Computed values

| formula | system | functional | remark | result |
|---|---|---|---|---|
| a-InZnO (In:Zn = 5:1) | O atom (neighbours In at 2.04 Å (which has 5 O), In at 2.12 Å (5 O), In at 2.27 Å (6 O), Zn at 2.35 Å (5 O); 2.58 Å from the defect) at an O vacancy (charge +2; the missing O was bonded to 3 In and 1 Zn; nearest metals Zn at 2.1 Å, In at 2.4 Å, In at 2.5 Å, In at 2.6 Å and In at 3.1 Å), smeared by 1 eV, energy axis anchored to the peak position measured for ZnO | r2SCAN with half a core hole | not checked against measurements; a learned potential made the glass | σ_peak (O K-edge absorption, 1st of 3 peaks) 1.27 Mb; absolute height of the 2nd of 3 peaks in the oxygen K-edge absorption spectrum 0.87 Mb; oxygen K-edge X-ray absorption cross section at peak 3 of 3 0.80 Mb |
| a-InGaZnO₄ (low density, 5.53 g/cc) | O atom (neighbours Zn at 1.98 Å (which has 4 O), In at 2.15 Å (6 O), In at 2.40 Å (6 O), In at 2.40 Å (5 O)), defect-free, melt-quenched sample 6, broadened by 1 eV, energy scale aligned to the experimental peak of ZnO | r2SCAN with half a core hole | not checked against measurements; a learned potential made the glass | σ_peak (O K-edge absorption, 1st of 2 peaks) 1.09 Mb; absolute height of the 2nd of 2 peaks in the oxygen K-edge absorption spectrum 1.06 Mb |
| amorphous In-Zn oxide (In:Zn = 1:3) | O atom (neighbours Zn at 1.96 Å (which has 4 O), Zn at 2.00 Å (5 O), In at 2.10 Å (5 O), In at 2.47 Å (6 O)), defect-free, quenched sample 7, 1 eV broadening, energy scale calibrated to ZnO's measured peak | r2SCAN with a full core hole | not checked against measurements; a learned potential made the glass | σ_peak (O K-edge absorption, 1st of 2 peaks) 1.11 Mb; absolute height of the 2nd of 2 peaks in the oxygen K-edge absorption spectrum 0.43 Mb |
| amorphous In-Ga-Zn oxide (In:Ga:Zn = 1:3:6) | O atom (neighbours Ga at 1.80 Å (which has 4 O), Zn at 1.89 Å (4 O), Zn at 1.95 Å (4 O)), defect-free, quenched sample 8, 1 eV broadening, energy scale calibrated to ZnO's measured peak | r2SCAN with half a core hole | not checked against measurements; a learned potential made the glass | σ_peak (O K-edge absorption, 1st of 4 peaks) 1.01 Mb; absolute height of the 2nd of 4 peaks in the oxygen K-edge absorption spectrum 1.09 Mb; oxygen K-edge X-ray absorption cross section at peak 3 of 4 0.70 Mb; peak absorption cross section σ_peak at the oxygen K edge (4th peak out of 4) 0.51 Mb |
| a-InZnO (In:Zn = 1:2) | O atom (of a hydroxyl; neighbours Zn at 2.11 Å (which has 5 O), Zn at 2.13 Å (4 O), In at 2.32 Å (5 O); H at 0.989 Å; 0.99 Å from the defect) at interstitial H (charge +1; as a hydroxyl; nearest metals Zn at 2.4 Å, Zn at 2.5 Å, Zn at 2.6 Å, In at 2.7 Å and Zn at 3.0 Å), smeared by 1 eV, energy axis anchored to the peak position measured for ZnO | r2SCAN with a full core hole | not checked against measurements; a learned potential made the glass | σ_peak (O K-edge absorption, 1st of 2 peaks) 1.47 Mb; absolute height of the 2nd of 2 peaks in the oxygen K-edge absorption spectrum 0.38 Mb |
| amorphous In-Ga oxide (In:Ga = 3:1) | O atom (neighbours Ga at 1.81 Å (which has 4 O), In at 2.09 Å (6 O), In at 2.13 Å (5 O)), defect-free, quenched sample 6, 1 eV broadening, energy scale calibrated to ZnO's measured peak | LAK with a full core hole on r2SCAN geometries | not checked against measurements; a learned potential made the glass | σ_peak (O K-edge absorption, 1st of 5 peaks) 1.27 Mb; absolute height of the 2nd of 5 peaks in the oxygen K-edge absorption spectrum 0.74 Mb; oxygen K-edge X-ray absorption cross section at peak 3 of 5 0.74 Mb; peak absorption cross section σ_peak at the oxygen K edge (4th peak out of 5) 0.50 Mb; peak absorption cross section σ_peak at the oxygen K edge (5th peak out of 5) 0.47 Mb |
| a-GaZnO (Ga:Zn = 1:1) | mean spectrum of 64 random O atoms, 1 eV-broadened spectrum of the pristine material, energy-calibrated to the exp. ZnO peak | r2SCAN with a full core hole | not checked against measurements; a learned potential made the glass | O K-edge XANES peak cross-section (only peak) 1.06 Mb |
| amorphous mixed oxide of indium, gallium and zinc in the atomic proportions 2:1:3 | O atom (of a hydroxyl; neighbours Zn at 2.01 Å (which has 5 O), Zn at 2.01 Å (4 O), Zn at 2.02 Å (4 O); H at 0.971 Å; 0.97 Å from the defect) at interstitial H (charge +1; as a hydroxyl; nearest metals Zn at 2.2 Å, Zn at 2.4 Å, Zn at 2.4 Å, Zn at 2.5 Å and Zn at 3.2 Å), smeared by 1 eV, energy axis anchored to the peak position measured for ZnO | r2SCAN with a full core hole | not checked against measurements; a learned potential made the glass; includes a lasting rearrangement of the glass | σ_peak (O K-edge absorption, 1st of 2 peaks) 0.98 Mb; absolute height of the 2nd of 2 peaks in the oxygen K-edge absorption spectrum 1.27 Mb |
| a-GaZnO (Ga:Zn = 1:2) | O atom (neighbours Ga at 1.84 Å (which has 4 O), Zn at 1.91 Å (3 O), Zn at 1.92 Å (4 O); 3.41 Å from the defect) at an O vacancy (charge +2; the missing O was bonded to 1 Ga and 3 Zn; nearest metals Zn at 2.3 Å, Zn at 2.8 Å, Zn at 3.3 Å, Zn at 3.3 Å and Zn at 3.6 Å), smeared by 1 eV, energy axis anchored to the peak position measured for ZnO | LAK with a full core hole on r2SCAN geometries | not checked against measurements; a learned potential made the glass; includes a lasting rearrangement of the glass | σ_peak (O K-edge absorption, 1st of 4 peaks) 1.33 Mb; absolute height of the 2nd of 4 peaks in the oxygen K-edge absorption spectrum 0.63 Mb; oxygen K-edge X-ray absorption cross section at peak 3 of 4 0.49 Mb; peak absorption cross section σ_peak at the oxygen K edge (4th peak out of 4) 0.55 Mb |
| amorphous mixed oxide of indium, gallium and zinc in the atomic proportions 3:2:1 | O atom (neighbours Ga at 1.86 Å (which has 4 O), In at 2.11 Å (5 O), In at 2.20 Å (6 O)), defect-free, melt-quenched sample 5, broadened by 1 eV, energy scale aligned to the experimental peak of ZnO | LAK with a full core hole on r2SCAN geometries | not checked against measurements; a learned potential made the glass | σ_peak (O K-edge absorption, 1st of 4 peaks) 1.18 Mb; absolute height of the 2nd of 4 peaks in the oxygen K-edge absorption spectrum 0.84 Mb; oxygen K-edge X-ray absorption cross section at peak 3 of 4 0.41 Mb; peak absorption cross section σ_peak at the oxygen K edge (4th peak out of 4) 0.37 Mb |
| amorphous mixed oxide of indium, gallium and zinc in the atomic proportions 2:1:2 | O atom (neighbours Zn at 1.86 Å (which has 4 O), Zn at 1.89 Å (4 O), In at 2.10 Å (6 O)), defect-free, melt-quenched sample 6, broadened by 1 eV, energy scale aligned to the experimental peak of ZnO | r2SCAN with a full core hole | not checked against measurements; a learned potential made the glass | σ_peak (O K-edge absorption, 1st of 4 peaks) 0.90 Mb; absolute height of the 2nd of 4 peaks in the oxygen K-edge absorption spectrum 0.75 Mb; oxygen K-edge X-ray absorption cross section at peak 3 of 4 0.55 Mb; peak absorption cross section σ_peak at the oxygen K edge (4th peak out of 4) 0.51 Mb |
| a-InGaO (In:Ga = 1:2) | O atom (of a hydroxyl; neighbours In at 2.22 Å (which has 6 O), In at 2.24 Å (7 O), In at 2.35 Å (6 O); H at 0.984 Å; 0.98 Å from the defect) at interstitial H (charge +1; as a hydroxyl; nearest metals Ga at 2.4 Å, In at 2.6 Å, In at 2.7 Å, In at 2.9 Å and Ga at 3.1 Å), smeared by 1 eV, energy axis anchored to the peak position measured for ZnO | r2SCAN with half a core hole | not checked against measurements; a learned potential made the glass | σ_peak (O K-edge absorption, 1st of 3 peaks) 0.69 Mb; absolute height of the 2nd of 3 peaks in the oxygen K-edge absorption spectrum 1.43 Mb; oxygen K-edge X-ray absorption cross section at peak 3 of 3 0.52 Mb |
| amorphous mixed oxide of indium, gallium and zinc in the atomic proportions 1:1:2 | O atom (neighbours Zn at 1.83 Å (which has 3 O), Ga at 1.86 Å (4 O), Ga at 1.91 Å (4 O); 3.4 Å from the defect) at an O vacancy (charge +2; the missing O was bonded to 2 In and 2 Zn; nearest metals Zn at 1.8 Å, In at 2.3 Å, In at 2.3 Å, Zn at 2.8 Å and Ga at 3.3 Å), smeared by 1 eV, energy axis anchored to the peak position measured for ZnO | LAK with a full core hole on r2SCAN geometries | not checked against measurements; a learned potential made the glass | σ_peak (O K-edge absorption, 1st of 2 peaks) 1.19 Mb; absolute height of the 2nd of 2 peaks in the oxygen K-edge absorption spectrum 0.96 Mb |
| a-GaZnO (Ga:Zn = 1:5) | O atom (neighbours Ga at 1.80 Å (which has 4 O), Zn at 1.89 Å (4 O), Zn at 1.90 Å (4 O)), defect-free, melt-quenched sample 3, broadened by 1 eV, energy scale aligned to the experimental peak of ZnO | r2SCAN with a full core hole | not checked against measurements; a learned potential made the glass | σ_peak (O K-edge absorption, 1st of 2 peaks) 1.22 Mb; absolute height of the 2nd of 2 peaks in the oxygen K-edge absorption spectrum 0.44 Mb |
| amorphous mixed oxide of indium, gallium and zinc in the atomic proportions 2:1:1 | O atom (neighbours Ga at 1.82 Å (which has 5 O), In at 2.15 Å (6 O), In at 2.30 Å (6 O), In at 2.53 Å (6 O)), defect-free, melt-quenched sample 8, broadened by 1 eV, energy scale aligned to the experimental peak of ZnO | r2SCAN with half a core hole | not checked against measurements; a learned potential made the glass | σ_peak (O K-edge absorption, 1st of 3 peaks) 1.20 Mb; absolute height of the 2nd of 3 peaks in the oxygen K-edge absorption spectrum 0.95 Mb; oxygen K-edge X-ray absorption cross section at peak 3 of 3 0.46 Mb |
| amorphous mixed oxide of indium, gallium and zinc in the atomic proportions 5:1:6 | O atom (neighbours In at 2.09 Å (which has 5 O), Zn at 2.09 Å (5 O), In at 2.15 Å (6 O), In at 2.20 Å (6 O)), defect-free, melt-quenched sample 7, broadened by 1 eV, energy scale aligned to the experimental peak of ZnO | LAK with a full core hole on r2SCAN geometries | not checked against measurements; a learned potential made the glass | σ_peak (O K-edge absorption, 1st of 4 peaks) 0.59 Mb; absolute height of the 2nd of 4 peaks in the oxygen K-edge absorption spectrum 0.79 Mb; oxygen K-edge X-ray absorption cross section at peak 3 of 4 0.80 Mb; peak absorption cross section σ_peak at the oxygen K edge (4th peak out of 4) 0.34 Mb |
| amorphous mixed oxide of indium, gallium and zinc in the atomic proportions 3:1:1 | O atom (neighbours Ga at 1.86 Å (which has 4 O), In at 2.06 Å (4 O), In at 2.18 Å (6 O)), defect-free, melt-quenched sample 5, broadened by 1 eV, energy scale aligned to the experimental peak of ZnO | r2SCAN with half a core hole | not checked against measurements; a learned potential made the glass | O K-edge XANES peak cross-section (only peak) 1.11 Mb |
| a-GaZnO (Ga:Zn = 5:1) | O atom (neighbours Ga at 1.89 Å (which has 5 O), Ga at 1.92 Å (5 O), Ga at 2.04 Å (5 O)), defect-free, melt-quenched sample 7, broadened by 1 eV, energy scale aligned to the experimental peak of ZnO | r2SCAN with a full core hole | not checked against measurements; a learned potential made the glass | σ_peak (O K-edge absorption, 1st of 2 peaks) 1.34 Mb; absolute height of the 2nd of 2 peaks in the oxygen K-edge absorption spectrum 0.84 Mb |
| amorphous mixed oxide of indium, gallium and zinc in the atomic proportions 1:2:1 | O atom (neighbours Ga at 1.82 Å (which has 4 O), Ga at 1.86 Å (4 O), In at 2.18 Å (5 O)), defect-free, melt-quenched sample 5, broadened by 1 eV, energy scale aligned to the experimental peak of ZnO | r2SCAN with half a core hole | not checked against measurements; a learned potential made the glass | σ_peak (O K-edge absorption, 1st of 2 peaks) 1.38 Mb; absolute height of the 2nd of 2 peaks in the oxygen K-edge absorption spectrum 0.58 Mb |
| amorphous mixed oxide of indium, gallium and zinc in the atomic proportions 1:4:1 | O atom (of a hydroxyl; neighbours Ga at 1.91 Å (which has 4 O), Ga at 1.93 Å (5 O); H at 0.983 Å; 0.98 Å from the defect) at interstitial H (charge +1; as a hydroxyl; nearest metals Ga at 2.4 Å, Ga at 2.4 Å, Ga at 2.8 Å, Zn at 2.9 Å and Ga at 3.0 Å), smeared by 1 eV, energy axis anchored to the peak position measured for ZnO | LAK with a full core hole on r2SCAN geometries | not checked against measurements; a learned potential made the glass | O K-edge XANES peak cross-section (only peak) 1.60 Mb |
| a-InZnO (In:Zn = 1:1) | O atom (neighbours Zn at 1.94 Å (which has 5 O), In at 2.09 Å (5 O), In at 2.19 Å (6 O), In at 2.19 Å (6 O)), defect-free, melt-quenched sample 3, broadened by 1 eV, energy scale aligned to the experimental peak of ZnO | LAK with a full core hole on r2SCAN geometries | not checked against measurements; a learned potential made the glass | σ_peak (O K-edge absorption, 1st of 2 peaks) 1.01 Mb; absolute height of the 2nd of 2 peaks in the oxygen K-edge absorption spectrum 1.13 Mb |
| amorphous In-Ga oxide (In:Ga = 1:5) | O atom (neighbours Ga at 1.86 Å (which has 4 O), Ga at 1.99 Å (4 O), In at 2.09 Å (6 O)), defect-free, quenched sample 3, 1 eV broadening, energy scale calibrated to ZnO's measured peak | r2SCAN with half a core hole | not checked against measurements; a learned potential made the glass | σ_peak (O K-edge absorption, 1st of 3 peaks) 0.99 Mb; absolute height of the 2nd of 3 peaks in the oxygen K-edge absorption spectrum 0.95 Mb; oxygen K-edge X-ray absorption cross section at peak 3 of 3 0.87 Mb |
| a-InZnO (In:Zn = 2:1) | O atom (neighbours Zn at 1.86 Å (which has 4 O), In at 2.09 Å (5 O), In at 2.09 Å (6 O)), defect-free, melt-quenched sample 6, broadened by 1 eV, energy scale aligned to the experimental peak of ZnO | r2SCAN with half a core hole | not checked against measurements; a learned potential made the glass | σ_peak (O K-edge absorption, 1st of 3 peaks) 1.08 Mb; absolute height of the 2nd of 3 peaks in the oxygen K-edge absorption spectrum 0.72 Mb; oxygen K-edge X-ray absorption cross section at peak 3 of 3 0.47 Mb |
| a-GaZnO (Ga:Zn = 2:1) | O atom (neighbours Ga at 1.88 Å (which has 4 O), Ga at 1.91 Å (4 O), Zn at 1.93 Å (3 O); 2.98 Å from the defect) at an O vacancy (charge +2; the missing O was bonded to 2 Ga and 1 Zn; nearest metals Zn at 2.6 Å, Zn at 3.0 Å, Ga at 3.1 Å, Ga at 3.2 Å and Ga at 3.6 Å), smeared by 1 eV, energy axis anchored to the peak position measured for ZnO | r2SCAN with a full core hole | not checked against measurements; a learned potential made the glass | σ_peak (O K-edge absorption, 1st of 3 peaks) 1.66 Mb; absolute height of the 2nd of 3 peaks in the oxygen K-edge absorption spectrum 0.86 Mb; oxygen K-edge X-ray absorption cross section at peak 3 of 3 0.46 Mb |